DFT results

TPSS predicts that Ge2Si [#4] (remark: doubtful: it includes the strain energy of another functional's geometry) has a formation energy of 0.14 eV atom⁻¹.